DFT results

An O atom (neighbours Ga at 1.89 Å (which has 4 O), Ga at 1.93 Å (4 O), Ga at 1.98 Å (4 O); 2.02 Å from the defect) at an O vacancy (charge +2; the missing O was bonded to 3 Ga; nearest metals Ga at 2.3 Å, Ga at 2.3 Å, Ga at 2.5 Å, Ga at 3.1 Å and Ga at 3.1 Å) in Ga2O3 with an amorphous structure was studied in r²SCAN ΔSCF (remark: not checked against measurements; a learned potential made the glass; without the cell's charged background, about 0.2 eV higher per unit of positive charge), where its core-level O 1s binding-energy shift (relative to its element's mean in the defect-free film) equals 0.52 eV.

Within optB88-vdW//rev-vdW-DF2, NH3 adsorbed on Ru(10-15) precovered with 1.2 dmbd per nm² (1.69 nm² cell, dmbd: 2,3-dimethylbutadiene) (remark: the same calculation in rev-vdW-DF2 missed its lab check on clean surfaces; the clean surface's cell may differ in width) is found to have a change in adsorption energy from the clean surface (positive if weaker) of 0.13 eV.